Calculated properties

According to r2SCAN+U, Cs3NiO6 (P-1, #2) has a volume of 23.5 Å³/atom. At the r2SCANh level, ilmenite-type PbCaO3 shows a volume of 14.3 Å³/atom. At the r2SCAN level, MgTiCo4B4 (P4/mmm) shows a density of 6.14 g/cm³, an energy above competing phases of 100 meV/atom, a cohesive energy of 5.36 eV/atom and a states at Fermi level of 0.46 per eV per atom. According to PBE0, NdBO3 (P-1, #2) (remark: 4f moments left out) has a magnetic moment of 0.00 μB/atom.